DFT results

reaction Ru(Me-amd)2(CO)2* → Ru(CH3NC(CH3)NCH2)(Me-amd)(CO)2* + H* on Ru(0001) precovered with 5.7 NH per nm², 1.59 nm² cell, Me-amd: N,N'-dimethylacetamidinate | rev-vdW-DF2 (remark: this method missed its lab check on clean surfaces' barriers) | activation energy from the adsorbed reactant 0.43 eV | transition-state energy relative to the gas-phase reactant -2.93 eV
the reaction HfH(NH2)CpCl2* → HfHCpCl2* + NH2* on Hf/N-terminated HfN(100) | rev-vdW-DF2 (remark: this method missed its lab check) | activation energy from the adsorbed reactant 0.77 eV
H loss from cyclo[C(CHC)CH(O)CHCHCH]* to the surface, giving cyclo[C(CHC)CH(O)CHCCH]* + H*, on Rh(100) | RPBE//rev-vdW-DF2 | activation energy from the adsorbed reactant 1.12 eV
reaction Mo(CH2CHCH2)Cp(CO)2* → Mo(CH2CHCH2)(CO)2* + (Cp)* on Mo(111) | RPBE//rev-vdW-DF2 (remark: the barrier may be far too high, as the path may not begin at the reactant's lowest pose; only an estimate, as no saddle converged) | activation energy from the adsorbed reactant 1.33 eV | transition-state energy relative to the gas-phase reactant -0.72 eV
CCHCCH(O)CH2CH2CC(a) → CCCH2CH2CH(C)O(a) + CHC(a) on the iridium (100) surface | r2SCAN+rVV10//rev-vdW-DF2 (remark: the same calculation in rev-vdW-DF2 missed its lab check) | activation energy from the adsorbed reactant 1.43 eV
surface reaction Mo(CO)4* → Mo(CO)3* + CO* on tetragonal MoSi2(110) (Mo/Si termination) | optB88-vdW//rev-vdW-DF2 (remark: the same calculation in rev-vdW-DF2 missed its lab check; a ligand is bound by another atom than usual) | activation energy from the adsorbed reactant 0.21 eV
Al(CH3)3_ad → Al(CH3)2_ad + CH3_ad on Cl-precovered RuAl(100) (Al-term., 5.6 Cl_ad/nm²), 1.07 nm² cell | rev-vdW-DF2 (remark: this method missed its lab check on clean surfaces' barriers; the search may have missed a lower arrangement of the layer) | activation energy from the adsorbed reactant 0.57 eV | ETS − E(separately adsorbed products) 0.71 eV | transition-state energy relative to the gas-phase reactant -1.22 eV | transition-state destabilization relative to the clean surface, both energies referenced to the gas (positive = less stable) -0.68 eV
the reaction CH2N* → HCN* + H* on Al-terminated Ni2Al3(10-11) | RPBE//rev-vdW-DF2 | activation energy from the adsorbed reactant 1.31 eV
decomposition of SiH3N(CH3)2* to SiH2N(CH3)2* + H* over silicon-terminated NiSi2(111) with preadsorbed chlorine (8.7 atoms/nm²), 1.15 nm² cell | rev-vdW-DF2 (remark: this method missed its lab check on clean surfaces' barriers; the surface itself rearranges; the layer rearranges into a higher form than its reference, and a lower one may exist) | activation energy from the adsorbed reactant 1.34 eV | transition-state energy relative to the gas-phase reactant 0.95 eV
the reaction SiH2I2* → SiH2I* + I* on Ni-terminated δ-Ni2Si(100) (axes b < a < c) precovered with 5.7 I per nm², 1.05 nm² cell | RPBE//rev-vdW-DF2 (remark: an adsorbed state may be short-lived; a lower path, on which other bonds change too, may exist; the reactant is unbound in this method, so this means little) | activation energy from the adsorbed reactant 1.06 eV
Si3H8* → SiH3SiH2SiH2* + H* on Co/Si-terminated CoSi(100) with 4.3 preadsorbed PF3 per nm², 1.17 nm² cell | optB88-vdW//rev-vdW-DF2 (remark: the same calculation in rev-vdW-DF2 missed its lab check on clean surfaces' barriers) | activation energy from the adsorbed reactant 0.18 eV | transition-state energy relative to the gas-phase reactant -1.07 eV
SiH3CH3(a) → CH3(a) + SiH3(a) on the tungsten (110) surface | optB88-vdW//rev-vdW-DF2 (remark: the same calculation in rev-vdW-DF2 missed its lab check; it probably has a faster way to split) | activation energy from the adsorbed reactant 1.06 eV | transition-state energy relative to the gas-phase reactant -1.56 eV
the reaction CH3CH(CH3)NCCH2* → CH3C(CH3)NCCH2* + H* on Al/Cu-terminated η2-CuAl(001) (axes b < c < a) | RPBE//rev-vdW-DF2 | activation energy from the adsorbed reactant 1.01 eV | transition-state energy relative to the gas-phase reactant -0.50 eV
SiHCH3* dissociation to SiCH3* + H* over Si-terminated HfSi(210) (lattice constants b < c < a) | optB88-vdW//rev-vdW-DF2 (remark: the same calculation in rev-vdW-DF2 missed its lab check) | activation energy from the adsorbed reactant 0.62 eV
AlH(CH3)2Cl* dissociating to AlH(CH3)2* + Cl* on Al/Cu-terminated θ-CuAl2(101) | RPBE//rev-vdW-DF2 (remark: a bond is so stretched that an adsorbate may be little more than its pieces) | activation energy from the adsorbed reactant 0.28 eV
reaction Ni(tmeda)Cl2* → NiCl2* + tmeda* on Al/Ni-terminated NiAl(110) precovered with 21.9 Ni per nm², 1.64 nm² cell, tmeda: tetramethylethylenediamine | rev-vdW-DF2 (remark: this method missed its lab check on clean surfaces' barriers; the program warned about an electronic state; an adsorbed state may be short-lived; the path may rise further; only an estimate, as no saddle converged) | activation energy from the adsorbed reactant 0.04 eV
surface reaction HCN(a) → CH(a) + N(a) on the Si termination of tetragonal WSi2(112) in the presence of 12.1 preadsorbed N atoms per nm², 1.24 nm² cell | r2SCAN+rVV10//rev-vdW-DF2 (remark: the same calculation in rev-vdW-DF2 missed its lab check on clean surfaces' barriers; the surface itself rearranges; the layer rearranges into a lower form than its reference; the layer has a lower arrangement that the search missed; the barrier may be too high, as the path starts above the reactants' lowest state; the saddle has no imaginary mode on a rigid slab; counts from the reactant's rearranged layer; the top may be too high, as its layer is in a higher form than the reactant's; may include a further rebuilding of the surface; a lower path, on which other bonds change too, may exist; the barrier may be too low, as DFT didn't follow the whole path) | activation energy from the adsorbed reactant 1.96 eV
transfer of the cyclo-CCHCHCHCH ligand from the Cu adatom of Cu(cyclo-CCHCHCHCH)* to the Cu(111) surface | rev-vdW-DF2 (remark: this method missed its lab check; an adsorbate's ring lies on the surface, and has nearly left its metal) | activation energy from the adsorbed reactant 0.66 eV
reaction H2* → 2 H* on Al-terminated γ-TiAl(110) precovered with 7.3 I per nm², 1.37 nm² cell | RPBE//rev-vdW-DF2 (remark: the surface itself rearranges; the layer rearranges into a lower form than its reference; an adsorbed state may be short-lived; counts from the reactant's rearranged layer; the search may have missed a lower arrangement of the layer; may include a further rebuilding of the surface; the saddle is mainly another motion than the bond's breaking) | activation energy from the adsorbed reactant 1.05 eV | ETS − E(separately adsorbed products) 2.50 eV
MoF5* dissociation to MoF4* + F* on the (110) face of Si-terminated Mo3Si carrying 5.9 CH3 per nm², 1.35 nm² cell | r2SCAN+rVV10//rev-vdW-DF2 (remark: the same calculation in rev-vdW-DF2 missed its lab check on clean surfaces' barriers; the layer rearranges into a higher form than its reference, and a lower one may exist; the surface itself rearranges; further bonds break past the saddle) | activation energy from the adsorbed reactant 0.55 eV
reaction Ti(CH3)(NH2)Cp2* → Ti(NH2)Cp2* + CH3* on N/Ti-terminated TiN(100) | optB88-vdW//rev-vdW-DF2 (remark: the same calculation in rev-vdW-DF2 missed its lab check; only an estimate, as no saddle converged) | activation energy from the adsorbed reactant 0.40 eV
the reaction SiIOC(CH3)(CHC(CH3)(O))* → SiOC(CH3)(CHC(CH3)(O))* + I* on Sc/Si-terminated ScSi(010) (axes c < a < b) | r2SCAN+rVV10//rev-vdW-DF2 (remark: the same calculation in rev-vdW-DF2 missed its lab check) | activation energy from the adsorbed reactant 0.08 eV
reaction CoCp(CO)2* → Co(cyclo[CCHCHCHCH])(CO)2* + H* on Si-terminated CoSi2(111) precovered with 3.4 (Cp) per nm², 1.49 nm² cell | rev-vdW-DF2 (remark: this method missed its lab check on clean surfaces' barriers; the barrier may be far too high, as the path may not begin at the reactant's lowest pose; the surface itself rearranges; the layer rearranges into a higher form than its reference, and a lower one may exist; the search may have missed a lower arrangement of the layer) | activation energy from the adsorbed reactant 1.87 eV | transition-state energy relative to the gas-phase reactant 1.23 eV
reaction AlH(N(CH3)2)2* → AlH(N(CH3)2)* + N(CH3)2* on Al-terminated D023-ZrAl3(110) | RPBE//rev-vdW-DF2 | activation energy from the adsorbed reactant 0.79 eV | transition-state energy relative to the gas-phase reactant -0.97 eV